First-principles data

With HSE06@PBE, we obtain for BaSrHf2O6 (P4/mmm) a theoretical band gap of 5.4 eV. With r²SCAN, we obtain for NbWS2Se2 (P3m1) a theoretical band gap of 0.0 eV. Calculations on germanium difluoride (GeF2) (P4_12_12) with HSE06@PBE yield a theoretical band gap of 5.0 eV. Calculations on K2ScBO4 (F-43m) with HSE yield a theoretical band gap of 4.4 eV. With HSE, we obtain for cubic germanium monotelluride (remark: doubtful: the step to a band edge, which was taken from another method's bands, may not hold here) a theoretical band gap of 0.3 eV. When GeTe (R3m) is measured, the optical gap is 0.8 eV (crystalline, approximate absorption edge, probably Burstein-shifted above the true gap). Calculations on Fe2Co (Fmmm) (+1.5% biaxial strain in the (010) plane, other dimensions held) with GGA-PBEsol yield a theoretical band gap of 0.0 eV. Calculations on wurtzite SiGe with GGA-PBE yield a theoretical band gap of 0.4 eV. In the lab, Si0.5Ge0.5 (alloy, amorphous) shows an optical gap of 1.43 eV (film, hydrogenated a-Si,Ge:H, about 50 at.% Ge, magnetron sputtered, Tauc plot). Calculations on CsKPtF6 (F-43m) with B3LYP yield a theoretical band gap of 5.1 eV. Calculations on h-BN (P63/mmc) with BLYP yield a theoretical band gap of 3.6 eV. Measurements on it find a band gap of 6.4 eV (hexagonal, approximate). With GGA-PBE, we obtain for Li3V2SbO6 (C2/m) a theoretical band gap of 0.0 eV. With r2SCAN+rVV10, we obtain for zinc silicon nitride (ZnSiN2) (P-6m2) a theoretical band gap of 0.0 eV. Calculations on Cd2SSe (P-4m2) (ε_biax = +4.5% in the (001) plane, all other strains zero) with PBE0@PBE yield a theoretical band gap of 2.1 eV. With revPBE, we obtain for Ba2HfPbO6 (P4/mmm) a theoretical band gap of 0.4 eV. Calculations on Pb2CGe (Pmn2_1) with r²SCAN yield a theoretical band gap of 0.0 eV. Calculations on 3R-MoS2 (R3m) (-1% biaxial strain in the (0001) plane) with HSE06@PBE yield a theoretical band gap of 1.3 eV. Calculations on ZrSi3O8 (P3m1) (in the unit cell of TiSi3O8) with DFT-LDA yield a theoretical band gap of 4.6 eV. With HSE06@PBE, we obtain for TaNbO5 (Pmm2) (applied [100]–[010] shear of +2.4%) a theoretical band gap of 3.9 eV. Calculations on Cr3GaO (Pm-3m) (in the unit cell of Cr3GaN) with GGA-PBE yield a theoretical band gap of 0.0 eV. With HSE06@PBE, we obtain for W2Se3Te (P3m1) a theoretical band gap of 1.1 eV. Calculations on Hg2ZnS2Se (P3m1) (-3% [1-100] uniaxial strain) with r2SCANh+D4 (remark: doubtful: the step to a band edge, which was taken from another method's bands, may not hold here) yield a theoretical band gap of 0.2 eV. With PBE+D3, we obtain for SnSi5C6 (P3m1) (ε_biax = -2.4% in the (0001) plane, all other strains zero) a theoretical band gap of 0.5 eV. Calculations on NbTi3Si2Ge2 (Pmmm) (under uniaxial strain of +2% in the [001] direction, other dimensions fixed) with GGA-PBEsol yield a theoretical band gap of 0.0 eV. Calculations on kyawthuite (bismuth antimonate) (C2/c) with HSE06@PBE yield a theoretical band gap of 4.1 eV. With GGA-PBE, we obtain for CaTi2O4 (Cmcm) (-1.6% uniaxial strain along [010]) a theoretical band gap of 0.0 eV.